Calculated properties

At the r²SCAN shifted to the HSE06 gap level, Ag₂Cr₃NbS₈ [P2/m] shows a principal refractive index at 589 nm (6° from a) of 3.20, a real part of the refractive index for E ∥ b at 589 nm of 3.40 and a refractive index at 589 nm approximately along c* of 3.42. According to r²SCAN shifted to the HSE06 gap, Li₂Si₂O₅ [Pbcn] has an index of refraction along a at a wavelength of 589 nm of 1.55, a real part of the refractive index for E ∥ b at 589 nm of 1.55 and a refractive index n in the crystallographic c direction at λ = 589 nm of 1.56. Experiment gives Li2Si2O5 (phase not stated) a refractive index of 1.55 and a refractive index of 1.55 (approximate). At the r²SCAN+rVV10 shifted to the HSE06 gap level, Ra₂MgAs₂ [Ibam] shows an index of refraction along a at a wavelength of 589 nm of 3.35, a real part of the refractive index for E ∥ b at 589 nm of 3.46 and a refractive index n in the crystallographic c direction at λ = 589 nm of 3.59. According to r²SCAN shifted to the HSE06 gap, Ba₃ZnNb₂O₉ [P-3m1] has a n_o(589 nm) of 2.19 and a refractive index n in the crystallographic c direction at λ = 589 nm of 2.17. At the r²SCAN shifted to the HSE06 gap level, K₅AlGe₈ [R-3m] shows a n_o(589 nm) of 3.79 and a refractive index n in the crystallographic c direction at λ = 589 nm of 4.84. According to r²SCAN+rVV10 shifted to the HSE06 gap, BaPuS3 [Pnma] has an index of refraction along a at a wavelength of 589 nm of 3.67, a real part of the refractive index for E ∥ b at 589 nm of 3.48 and a refractive index n in the crystallographic c direction at λ = 589 nm of 3.16. According to r²SCAN+rVV10 shifted to the HSE06 gap, (C₄H₆O₄)(CH₄N₂S)₂ [P-1] has a n(589 nm) at 28° from the b axis of 1.60, a principal refractive index at 589 nm (axis inclined 39° to c) of 1.77 and a principal refractive index at 589 nm (41° from a) of 1.84. At the r²SCAN shifted to the HSE06 gap level, LaScS3 [Pnma] shows an index of refraction along a at a wavelength of 589 nm of 2.80, a real part of the refractive index for E ∥ b at 589 nm of 2.75 and a refractive index n in the crystallographic c direction at λ = 589 nm of 2.75. According to r²SCAN+U shifted to the HSE06 gap, MgCo₃FeO₈ [C2/m] has an index of refraction at 589 nm for light polarized perpendicular to the ab-plane of 2.26, an index of refraction along a at a wavelength of 589 nm of 2.86 and a real part of the refractive index for E ∥ b at 589 nm of 2.91. At the r²SCAN+rVV10 shifted to the HSE06 gap level, YTaS₄ [C2/c] shows a real part of the refractive index for E ∥ b at 589 nm of 2.90, an index of refraction at 589 nm for light polarized perpendicular to the ab-plane of 2.92 and an index of refraction along a at a wavelength of 589 nm of 3.23. According to r²SCAN+rVV10 shifted to the HSE06 gap, MgAl2Cl8 [C2/c] has a refractive index along a* (λ = 589 nm) of 1.68, a real part of the refractive index for E ∥ b at 589 nm of 1.69 and a refractive index n in the crystallographic c direction at λ = 589 nm of 1.70. At the r²SCAN+U shifted to the HSE06 gap level, BaCoTeO₅ [C2/c] shows a principal refractive index at 589 nm (axis inclined 21° to c) of 1.93, a principal refractive index at 589 nm (43° from a) of 1.98 and a real part of the refractive index for E ∥ b at 589 nm of 2.00. According to r²SCAN shifted to the HSE06 gap, BaAu₂O₄ [I4₁/a] has a n_o(589 nm) of 2.34 and a refractive index n in the crystallographic c direction at λ = 589 nm of 2.60. At the r²SCAN shifted to the HSE06 gap level, alpha-Zn₂P₂O₇ shows a principal refractive index at 589 nm (axis inclined 31° to c) of 1.67, a principal refractive index at 589 nm (21° from a) of 1.70 and a real part of the refractive index for E ∥ b at 589 nm of 1.70. According to r²SCAN+rVV10 shifted to the HSE06 gap, Li₂UGeTe₄ [P2/m] has a real part of the refractive index for E ∥ b at 589 nm of 2.96, a principal refractive index at 589 nm (33° from a) of 3.47 and a principal refractive index at 589 nm (axis inclined 14° to c) of 4.21. According to r²SCAN+rVV10 shifted to the HSE06 gap, C₁₂H₆Br₄ [C2/c] has a real part of the refractive index for E ∥ b at 589 nm of 1.66, an index of refraction along a at a wavelength of 589 nm of 2.09 and an index of refraction at 589 nm for light polarized perpendicular to the ab-plane of 2.09. According to r²SCAN+U+rVV10 shifted to the HSE06 gap, RbInCrCl₆ [C2] has a principal refractive index at 589 nm (axis inclined 29° to c) of 1.68, a principal refractive index at 589 nm (32° from a) of 1.72 and a real part of the refractive index for E ∥ b at 589 nm of 1.72. According to r²SCAN shifted to the HSE06 gap, Na₄TaNb₃N₈ [R-3m] has a n_o(589 nm) of 3.76 and a refractive index n in the crystallographic c direction at λ = 589 nm of 2.60. According to r²SCAN shifted to the HSE06 gap, CdTaO₃F [P2₁/m] has a principal refractive index at 589 nm (8° from a) of 1.86, a real part of the refractive index for E ∥ b at 589 nm of 1.90 and a refractive index at 589 nm approximately along c* of 1.99. According to r²SCAN+rVV10 shifted to the HSE06 gap, NbHPo₂ [R3m] has a n_o(589 nm) of 5.07 and a refractive index n in the crystallographic c direction at λ = 589 nm of 4.50. According to r²SCAN+U+rVV10 shifted to the HSE06 gap, TlFeO2Br2 [Pmm2] has an index of refraction along a at a wavelength of 589 nm of 2.55, a real part of the refractive index for E ∥ b at 589 nm of 2.35 and a refractive index n in the crystallographic c direction at λ = 589 nm of 2.52. At the r²SCAN+rVV10 shifted to the HSE06 gap level, C₁₄H₁₁N₂NdO₁₁ [P-1] shows a principal refractive index at 589 nm (axis inclined 21° to c) of 1.57, a n(589 nm) at 22° from the b axis of 1.94 and a principal refractive index at 589 nm (27° from a) of 2.04. At the r²SCAN+rVV10 shifted to the HSE06 gap level, MgGeSb2 [I-42d] shows a n_o(589 nm) of 3.70 and a refractive index n in the crystallographic c direction at λ = 589 nm of 3.16. At the r²SCAN shifted to the HSE06 gap level, RbKZnSn [P2₁/m] shows a principal refractive index at 589 nm (36° from a) of 3.43, a real part of the refractive index for E ∥ b at 589 nm of 4.39 and a principal refractive index at 589 nm (axis inclined 53° to c) of 4.98.